When one impact of a neutral 50 eV Ar atom on F-terminated Si(100)-(2×1) (one F per dimer atom) (incident along the normal, on a line that passes 1.28 Å from F 1.5 Å above the top and 1.26 Å from Si at the top, slab at 0 K, at the moment of the greatest force on the projectile) is calculated with r²SCAN (remark: not checked against measurements; one trajectory, not a mean), the E_pot − E_pot(slab at rest, projectile at ∞) is 19.64 eV.
When one impact of a neutral 25 eV Ar atom on unsupported ML h-BN (incident along the normal, aimed at a point 0.1 Å from the middle of the widest gap between the top atoms, on a line that passes 1.35 Å from N at the top and 1.38 Å from B at the top, slab at 0 K, at the moment of the greatest force on the projectile) is calculated with r²SCAN+rVV10 on r²SCAN geometries (remark: not checked against measurements; one trajectory, not a mean), the E_pot − E_pot(slab at rest, projectile at ∞) is 12.93 eV.
When one impact of a neutral 25 eV Ar atom on surface-fluorinated monoclinic HfO2(-111) (F areal density 18.3 nm⁻²) (incident at 30° from the normal, on a line that passes 1.02 Å from F 1.2 Å above the top and 1.97 Å from F 1.0 Å above the top, slab at 0 K, at the moment of the greatest force on the projectile) is calculated with r²SCAN+rVV10 on r²SCAN geometries (remark: not checked against measurements; one trajectory, not a mean), the E_pot − E_pot(slab at rest, projectile at ∞) is 6.65 eV.
We ran RPBE on r²SCAN geometries on one impact of a neutral 5 eV H atom on GaN(0001) with 0.75 ML Cl (three per four top-layer Ga atoms) (incident along the normal, on a line that passes 1.42 Å from Cl 1.8 Å above the top and 0.16 Å from Ga 0.1 Å below the top, slab at 0 K, at the moment of the greatest force on the projectile) (remark: not checked against measurements; one trajectory, not a mean) and found that its E_pot − E_pot(slab at rest, projectile at ∞) is 4.08 eV.
When one impact of a neutral 5 eV O atom on restructured a-Si3N4 with NH2 and NH (incident along the normal, aimed at a point 0.1 Å from the highest Si atom, on a line that passes 0.60 Å from H 0.7 Å above the top and 0.66 Å from N at the top, slab at 0 K, at the moment of the greatest force on the projectile) is calculated with PBEsol on r²SCAN geometries (remark: not checked against measurements; one trajectory, not a mean; a learned potential made the glass), the E_pot − E_pot(slab at rest, projectile at ∞) is 1.63 eV.
We ran r²SCAN on one impact of a neutral 25 eV Ar atom on α-quartz SiO2(0001), 9.7 geminal silanols/nm², after OH → F exchange of 6.3 per nm² (incident along the normal, aimed at a point 0.1 Å from the highest Si atom, on a line that passes 1.10 Å from F 0.1 Å above the top and 1.50 Å from O 0.4 Å below the top, slab at 0 K, at the moment of the greatest force on the projectile) (remark: not checked against measurements; one trajectory, not a mean) and found that its E_pot − E_pot(slab at rest, projectile at ∞) is 8.91 eV.
When one impact of a neutral 50 eV Ar atom on bare Al(100) slab (incident along the normal, aimed at a point 0.1 Å from the highest Al atom, on a line that passes 0.10 Å from Al at the top and 1.90 Å from Al 2.1 Å below the top, slab at 0 K, at the moment of the greatest force on the projectile) is calculated with PBEsol on r²SCAN geometries (remark: not checked against measurements; one trajectory, not a mean), the E_pot − E_pot(slab at rest, projectile at ∞) is 20.59 eV.
When one impact of a neutral 25 eV Kr atom on one-layer-thick 2D WSe2 (incident along the normal, aimed at a point 0.1 Å from the highest W atom, on a line that passes 1.84 Å from Se at the top and 1.87 Å from Se at the top, slab at 0 K, at the moment of the greatest force on the projectile) is calculated with r²SCAN+rVV10 on r²SCAN geometries (remark: not checked against measurements; one trajectory, not a mean), the E_pot − E_pot(slab at rest, projectile at ∞) is 14.48 eV.